{"compound": "rhombohedral Zn4Y3Mg", "space_group": "R-3m", "method": "HSE06", "mean density of states in a window of roughly ±0.4 eV centred on E_F [states/eV per atom]": 0.483}
{"compound": "rhombohedral ordered Mg0.25Hg0.75Te(11-20) slab", "space_group": "R3m", "system": "6.9 Å thick film", "method": "HSE06", "calculated band gap E_g [eV]": 1.7}
{"compound": "rhombohedral Sc2AsPO6", "space_group": "R3m", "method": "SevenNet-0 (machine-learned potential)", "formation energy [eV/atom]": -2.5}
{"compound": "D019 Co3Ti(0001) slab", "space_group": "P63/mmc", "system": "8.2 Å thick film", "method": "BEEF-vdW", "remark": "doubtful", "vacuum work function [eV]": 5.0}
{"compound": "tetragonal PtIr3(100) slab", "space_group": "I4/mmm", "system": "7.7 Å thick film", "method": "MS0", "remark": "doubtful: it includes the strain energy of another functional's geometry", "surface energy γ [J m-2]": 3.1}
{"compound": "hexagonal AuAgBa2Sb2", "space_group": "P-6m2", "system": "neutral Au vacancy (V_Au), supercell size: 24 atoms, reference: pure elements", "method": "OFR2", "remark": "doubtful: it includes the strain energy of another functional's geometry", "E_f [eV]": 1.0}
{"compound": "Zr6N6Te2S", "space_group": "P-31m", "method": "mBEEF", "remark": "doubtful: it includes the strain energy of another functional's geometry", "formation energy [eV/atom]": -1.7}
{"compound": "cubic TaAlMg4O8", "space_group": "F-43m", "system": "substitutional Mo impurity at the Ta site (Mo_Ta), 1/4 substitution", "method": "MS-B86bl", "calculated widest DOS gap near the Fermi level E_F [eV]": 2.481, "calculated energy separation between the highest filled and lowest empty states [eV]": 0.000}
{"compound": "rhombohedral Sn4SbP2", "space_group": "R-3m", "method": "r2SCAN", "formation energy [eV/atom]": 0.0}
{"compound": "tetragonal Ni2Zr2Sb(100) slab", "space_group": "P4/mbm", "system": "10.2 Å thick film", "method": "AM05", "vacuum work function [eV]": 3.0}
{"compound": "tetragonal Tl2MgSiSe4(100) slab", "space_group": "I-42m", "system": "4.0 Å thick film", "method": "HSE06", "calculated band gap E_g [eV]": 1.5}
{"compound": "cubic BiSnSrBaO6", "space_group": "F-43m", "method": "r2SCAN", "mean density of states in a window of roughly ±0.4 eV centred on E_F [states/eV per atom]": 0.106}
{"compound": "orthorhombic Ga6VTi5(001) slab", "space_group": "Immm", "system": "5.8 Å thick film", "method": "r²SCAN+D3(BJ)-ATM", "mean density of states in a window of roughly ±0.2 eV centred on E_F [states/eV per atom]": 0.987}
{"compound": "triclinic Al4In2AsSb5", "space_group": "P1", "system": "substitutional Sn impurity at the In site (Sn_In) (next to 1 As and 3 Sb), 1/4 substitution", "method": "SevenNet-0 (machine-learned potential)", "substitution energy [eV]": 0.3}
{"compound": "PbCO2Cl", "space_group": "C2/m", "system": "(110) surface, 8.3 Å film", "method": "PBEsol", "VBM depth below vacuum [eV]": 6.6}
{"compound": "monoclinic Zn8Pd4Y", "space_group": "C2/m", "system": "substitutional Cd impurity at the Zn site (Cd_Zn) (12-fold site), 1/16 substitution", "method": "SOGGA", "mean density of states in a window of roughly ±0.4 eV centred on E_F [states/eV per atom]": 0.444}
{"compound": "tetragonal V2BiYO8", "space_group": "I-4m2", "system": "substitutional H impurity at the O site (H_O) (site 2 of 2), dopant: H, 4.17%", "method": "HSE06", "remark": "doubtful: differences from other cells or methods may come from unequal k-meshes, smearings or other settings", "largest local spin magnetic moment μ_spin [Bohr magnetons]": 0.730}
{"compound": "monoclinic ordered Cu2Cd0.5Hg0.5SiO4", "space_group": "Pm", "method": "HSE06", "remark": "doubtful: it includes the strain energy of another functional's geometry", "energy of mixing ΔE_mix (reference states: Cu2HgSiO4 and Cu2CdSiO4, both in space group Pmn21) [meV/atom]": 1.476}
{"compound": "CaRuRhAs2", "space_group": "I-4m2", "system": "(100) surface, 6.1 Å film", "method": "LDA", "calculated band gap E_g [eV]": 0.0}
{"compound": "tetragonal ordered LiMg0.25Zn0.25Cd0.5As", "space_group": "I-42m", "method": "HSE06", "formation energy [eV/atom]": -0.7}
{"compound": "orthorhombic RuTa11", "space_group": "Immm", "method": "r2SCAN", "unit cell dimension a [Å]": 4.632, "b [Å]": 6.585, "unit-cell edge length c [Å]": 13.83, "calculated density [g/cm³]": 16.47, "mean nearest-neighbor separation [Å]": 2.806, "shortest interatomic contact [Å]": 2.780}
{"compound": "Fr3TeSe", "space_group": "P3", "system": "Sb substituting for Se, 1 in 6", "method": "HSE06", "remark": "doubtful", "calculated widest DOS gap near the Fermi level E_F [eV]": 0.851}
{"compound": "Zr2VCN2", "space_group": "P3m1", "system": "Mn substituting for V, 1 in 4", "method": "HSE06", "cell spin magnetic moment [Bohr magnetons]": 4.905, "largest local spin magnetic moment μ_spin [Bohr magnetons]": 3.410}
{"compound": "LaRh2Zn5", "space_group": "Immm", "system": "(010) surface, 3.7 Å film", "method": "PBEsol", "remark": "doubtful", "mean density of states in a window of roughly ±0.2 eV centred on E_F [states/eV per atom]": 0.370}